We ran PBEsol on a (100) slab of As$_2$Ba$_2$Mg (space group Cmc2$_1$, no. 36) (4.5 Å thick) and found that its electron affinity is 1.50 eV.
We ran DD-RSH-CAM on Zn substituting for Mg in Mg2TeO5 (space group C2/c) (1 in 12) and found that its computed widest gap near the Fermi level is 6.566 eV and its computed gap between filled and empty levels is 6.566 eV.
When Pd$_8$PtSr$_3$ (space group C2/m, no. 12) is calculated with PBEsol, the density of states within about 0.4 eV of the Fermi level is 0.630 states/eV per atom.
When Al$_2$Mg$_2$S$_2$Se$_3$ (space group P$\bar{3}$m1, no. 164) is calculated with PET-OMat-S+D3(BJ) (machine-learned potential), the shear modulus (Hill average) is 22.95 GPa, the Young's modulus (Hill average) is 58.02 GPa, the elastic constant C11 is 101.5 GPa, the elastic constant C12 is 33.12 GPa, the elastic constant C13 is 15.56 GPa and the elastic constant C33 is 57.56 GPa.
When a (110) slab of MoTi$_5$ (space group P$\bar{1}$, no. 2) (5.3 Å thick) is calculated with mTASK, the work function is 3.20 eV.
When Sc5IrZn4 (space group P4/mmm) is calculated with PBEsol, the bulk modulus is 96 GPa.
We ran PBEsol on Co$_2$GeSn (space group P2$_1$/c, no. 14) and found that its bulk modulus is 151 GPa.
When substitutional Se (Se$_{B}$) (7-fold site) in α-B (1 out of 48) is calculated with PET-OMat-S (machine-learned potential), the substitution energy is 4.91 eV.
We ran MS-PBEl on the (10-10) surface of Mg2IrAl3 (space group P63/mmc) (13.6 Å film) (remark: doubtful: it includes the strain energy of another functional's geometry) and found that its surface energy is 0.97 J/m².
We ran vdW-DF3-opt1 on a (10$\bar{1}$0) slab of Au$_3$Cu$_2$In$_3$Pd (space group P$\bar{6}$2m, no. 189) (13.2 Å thick) (remark: doubtful: it includes the strain energy of another functional's geometry) and found that its surface energy is 1.13 J/m².
When Al$_9$LaY$_2$ (space group C2/m, no. 12) is calculated with r2SCAN, the lattice constant a is 9.714 Å, the lattice constant b is 5.608 Å and the lattice constant c is 9.347 Å.
When GeNSc$_3$ (space group P4/mbm, no. 127) is calculated with PBEsol, the density of states within about 0.2 eV of the Fermi level is 0.729 states/eV per atom.
We ran PBEsol+DMFT on a (11$\bar{2}$0) slab of MoN$_2$Ta (space group P$\bar{6}$m2, no. 187) (4.3 Å thick) and found that its largest lasting moment of a d shell in the paramagnet is 0.220 μB, its largest instantaneous moment of a d shell is 1.752 μB and its mass enhancement of the quasiparticles is 1.124.
We ran PBEsol on neutral Pb on the Se site (Pb$_{Se}$) (site 3 of 4) in MgPb$_7$Se$_8$ (space group P$\bar{1}$, no. 2) (supercell of 32 atoms) (remark: doubtful: the moment doesn't fit the electron count, so bands are partly filled on this k-mesh) and found that its net spin moment of the cell is 1.108 μB and its largest spin moment on one atom is 0.223 μB.
When RbGeSbBr6 (space group P312) is calculated with DD-RSH-CAM, the computed widest gap near the Fermi level is 4.369 eV and the computed gap between filled and empty levels is 4.369 eV.
We ran r2SCAN on Fe$_2$MnNi$_2$ (space group C2/m, no. 12) and found that its computed band gap is 0.00 eV.